Simulation summary

Calculations on trigonal Rb₂PuCl₆ (101̄0) [P3̄m1] (film thickness 18.8 Å) with DFT (PBEsol) yield an electron affinity of 4.9 eV. Calculations on monoclinic Al₅P₂As₂Sb (010) [Cm] (film thickness 8.0 Å) with WC yield an electron affinity of 4.2 eV. As measured, SrTiO3 (perovskite, Pm-3m) has an electron affinity of 4.1 eV. With HSE12s, we obtain for the (010) surface of SrTiO3 [P21/m] (7.7 Å film) an electron affinity of 1.1 eV. Calculations on trigonal AlSiO₃ (101̄0) [P3̄1m] (film thickness 12.3 Å) with DFT (PBEsol) yield an electron affinity of 2.2 eV. Calculations on monoclinic BaAs₃ (100) [P2₁/c] (film thickness 12.9 Å) with DFT (PBEsol) yield an electron affinity of 2.7 eV. Calculations on a two-dimensional crystal of monoclinic InSiTe₃ [C2/m] (1 ML) with HSE06+D3 yield an electron affinity of 4.2 eV. With N12, we obtain for monoclinic CaMg₅Se₆ (010) [C2/m] (film thickness 11.7 Å) an electron affinity of 3.8 eV. Calculations on the (11-20) surface of SrGeF6 [R-3m] (10.7 Å film) with BEEF-vdW yield an electron affinity of 3.7 eV. Calculations on cubic RuSeTe (001) [P2₁3] (film thickness 9.2 Å) with HISS yield an electron affinity of 3.9 eV. With hybrid DFT (HSE06), we obtain for the (11-20) surface of Al5P3AsSb [R3m] (8.0 Å film) an electron affinity of 4.1 eV. Calculations on tetragonal ScTe₄ (100) [P4/mcc] (film thickness 12.6 Å) with DFT (r2SCAN) yield an electron affinity of 4.7 eV. With SCAN+rVV10, we obtain for wolframite-type GaTaO₄ (001) [P2/c] (film thickness 5.0 Å) an electron affinity of 4.0 eV. Calculations on the (010) surface of BaCaSi [Pnma] (12.5 Å film) with r²SCAN+D3(BJ)-ATM yield an electron affinity of 2.4 eV. With HSEsol, we obtain for monoclinic CsAlSe₂ (001) [C2/c] (film thickness 22.2 Å) an electron affinity of 2.3 eV. Calculations on wolframite-type MgMoO₄ (001) (film thickness 9.8 Å) with hybrid DFT (HSE06) yield an electron affinity of 4.4 eV. Experimentally, ZnTe (F-43m) has an electron affinity of 3.5 eV (approximate value). Calculations on tetragonal ZnTe (100) [P4₂/mnm] (film thickness 7.4 Å) with DFT (PBEsol) yield an electron affinity of 4.2 eV. Calculations on orthorhombic BaSrMgAs₂ (100) [Cmc2₁] (film thickness 6.8 Å) with DFT (PBEsol) yield an electron affinity of 3.2 eV. With hybrid DFT (HSE06), we obtain for monoclinic CsHSe (100) [P2₁/m] (film thickness 9.5 Å) an electron affinity of 1.3 eV. With SG4, we obtain for a thin (100)-oriented layer of SrZn₂As₂ (approximately 8 Å thick, indexed in the ordered unit cell, with P on the outermost As sites) an electron affinity of 3.3 eV. With hybrid DFT (HSE06), we obtain for hexagonal Ca₂AgAuAs₂ (112̄0) [P6̄m2] (film thickness 8.8 Å) an electron affinity of 3.3 eV. With hybrid DFT (HSE06), we obtain for hexagonal CaAu₃Zn₃ (0001) [P6₃/m] (film thickness 4.2 Å) (remark: doubtful) an electron affinity of 3.4 eV. With DFT (r2SCAN), we obtain for tetragonal In₅P₂As₃ (100) [I4̄m2] (film thickness 8.5 Å) an electron affinity of 3.9 eV. With HISS, we obtain for orthorhombic In₄HgSe₃ (110) [Pmn2₁] (film thickness 12.0 Å) an electron affinity of 3.8 eV. Calculations on tetragonal CdZn₂STe₂ (100) [I4̄m2] (film thickness 6.3 Å) with r²SCAN+D3(BJ)-ATM yield an electron affinity of 3.8 eV.